Computed values

Within r²SCAN+SOC, Hf3ZrRu4Sb4 (P-43m) is found to have a ΔE_f of -0.6 eV per atom.

Lu4O (Pm-3m, #221) was studied in DFT-r2SCAN, where its atomic volume equals 22 Å^3/atom.

SnCdO3 (P21/m, #11) (-1.5% uniaxial deformation along [010]) was studied in DFT-r2SCAN, where its atomic volume equals 15 Å^3/atom.

AlAg2Ca3 (P4/mmm, #123) was studied in DFT-PBEsol, where its ρλ along the c-axis equals 15.30 10⁻¹⁶ Ω m².